| formula | symmetry | system | method | result |
|---|---|---|---|---|
| hexagonal MnCo6P4 | P-6m2 | - | PBEsol | c13 176.1 GPa; c33 348.1 GPa; c44 108.8 GPa; maximum atom-resolved spin moment 3.535 μ_B; Voigt-Reuss-Hill Poisson ratio ν_VRH 0.307 |
| Ca3SeC3 | P-6m2 | (11-20) surface, 10.1 Å film | HSE06 | electron affinity χ 2.38 eV |
| rhombohedral GeTe | - | Cr_{Ge}, 6.25% Cr | PBEsol | net μ_spin per cell 4 μ_B; maximum atom-resolved spin moment 3.657 μ_B |
| tetragonal MoRh4Pt4(110) surface | I4/mmm | 11.5 Å film | HSE06 | vacuum work function 5.14 eV |